Calculations on γ-H₄IN with the Bethe-Salpeter equation for an X-ray absorption spectrum (on r2SCAN's bands) yield a N K-edge XANES first-peak cross section (BSE) of 11.4 Mb.

Calculations on (H3O)NO3 in R3 with the Bethe-Salpeter equation for an X-ray absorption spectrum (on r2SCAN's bands) yield a N K-edge XANES first-peak cross section (BSE) of 7.301 Mb.

With the Bethe-Salpeter equation for an X-ray absorption spectrum (on r2SCAN's bands), we obtain for F₆H₃N in R3, rhombohedral a N K-edge XANES first-peak cross section (BSE) of 25.829 Mb.

Calculations on BrCuN in P-3m1, trigonal with the Bethe-Salpeter equation for an X-ray absorption spectrum (on r2SCAN's bands) yield a N K-edge XANES first-peak cross section (BSE) of 10.903 Mb.

Calculations on (HF)4(NF3) in P1 with the Bethe-Salpeter equation for an X-ray absorption spectrum (on r2SCAN's bands) yield a N K-edge XANES first-peak cross section (BSE) of 25.965 Mb.